{"compound": "In₅Zn₂ZrHf₃", "space_group": "Pm, #6", "method": "PBEsol", "longitudinal sound speed in the polycrystalline material [km/s]": 4.251, "speed of sound (shear waves, polycrystal) [km/s]": 2.424, "elastic Debye temperature θD [K]": 295.5}
{"compound": "Al2InAs3", "space_group": "Cmc21", "method": "r2SCAN", "longitudinal sound speed in the polycrystalline material [km/s]": 5.211, "speed of sound (shear waves, polycrystal) [km/s]": 2.933, "elastic Debye temperature θD [K]": 334.3}
{"compound": "cubic barium fluoride", "space_group": "Fm3̄m, #225", "method": "PBEsol", "longitudinal sound speed in the polycrystalline material [km/s]": 4.373, "speed of sound (shear waves, polycrystal) [km/s]": 2.266, "elastic Debye temperature θD [K]": 281.8, "lab value": "longitudinal speed of sound 4.35 km/s (fluorite, polycrystal), transverse speed of sound 2.284 km/s (fluorite, 298 K, Hill average, pulse superposition), Debye temperature 278.7 K (fluorite, single crystal, 295 K, from elastic constants, from Hill average velocities, ultrasonic pulse)"}
{"compound": "MoTaTi₄Zr₂Ge₄", "space_group": "I4mm, #107", "method": "PBEsol", "longitudinal sound speed in the polycrystalline material [km/s]": 5.531, "speed of sound (shear waves, polycrystal) [km/s]": 2.817, "elastic Debye temperature θD [K]": 369.6}
{"compound": "Zn₂Ge₂SbP₃", "space_group": "C2, #5", "method": "PBEsol", "longitudinal sound speed in the polycrystalline material [km/s]": 5.267, "speed of sound (shear waves, polycrystal) [km/s]": 3.036, "elastic Debye temperature θD [K]": 360.7}
{"compound": "Ru₁₂Mo₃V", "space_group": "Imm2, #44", "method": "PBEsol", "longitudinal sound speed in the polycrystalline material [km/s]": 6.832, "speed of sound (shear waves, polycrystal) [km/s]": 3.810, "elastic Debye temperature θD [K]": 528.4}
{"compound": "Mo₂ZrHfO₁₀", "space_group": "P1̄, #2", "method": "PBEsol", "remark": "doubtful: it relaxed to a cell whose proportions differ from the given one's by over 8%", "longitudinal sound speed in the polycrystalline material [km/s]": 3.937, "speed of sound (shear waves, polycrystal) [km/s]": 2.248, "elastic Debye temperature θD [K]": 288.4}
{"compound": "IrSc₂Lu₄O₁₂", "space_group": "P1, #1", "method": "PBEsol", "longitudinal sound speed in the polycrystalline material [km/s]": 5.472, "speed of sound (shear waves, polycrystal) [km/s]": 2.871, "elastic Debye temperature θD [K]": 416.2}